Crystal, Symmetry, Method, Result
Ti7B10C2, "R-3m, No. 166", r2SCAN, volume 8.9 Å³ per atom
Ra2Sb, I4/mmm, r2SCAN+rVV10, magnetization M 0.00 μB per atom
HfMoFeCo3Al2, "Pmm2, No. 25", PBEsol, elastic shear modulus 95 GPa; Young's modulus 247 GPa
GeW2O6, "P21/c, No. 14", r2SCAN+rVV10, formation enthalpy -2.05 eV/atom